First-principles data

PBEsol gives gallium tantalate in I41md, tetragonal a ΔH_f of -2.46 eV atom⁻¹.
HSE06 predicts that intermetallic Pd3Au2In2Sn in R3m, rhombohedral has a DOS near E_F (about ±0.4 eV) of 0.297 states/eV per atom.
r2SCAN gives a Co-for-Fe substitution (site 4 of 6) in intermetallic MnFe6Pt3Ni4 in P4mm, tetragonal (with 16.7% cobalt) (remark: doubtful) a unit-cell edge length c of 24.70 Å.
HSE12s gives the S5Sc5Se (0 1 0) surface in P-1, triclinic (slab thickness = 5.5 Å) (remark: doubtful: it includes the strain energy of another functional's geometry) a surface energy σ of 1.63 J m-2.
PBEsol gives Cd3HgSeS3 in Amm2 (remark: doubtful: the gap is so narrow that the bands may be inverted) a direction-averaged hole mass m_h (harmonic mean) of 0.110 m0.
PET-OMat-S (machine-learned potential) gives the (010) surface of NiAsS in Pca21 (11.2 Å film) (remark: doubtful: a label or description may not fit the structure that was computed) a surface energy σ of 0.60 J m-2.
HSE06 predicts that the barium titanium ruthenium oxide Ba2TiRuO6 in P4/mmm, tetragonal has a DOS near E_F (about ±0.4 eV) of 0.098 states/eV per atom, an electron spin polarization in an energy window around E_F of -98.03 % and a maximum site-projected spin moment of 1.125 Bohr magnetons.
HISS predicts that the (11-20) surface of HfAuZn4 in P6/mmm (4.3 Å film) has a WF of 4.22 eV.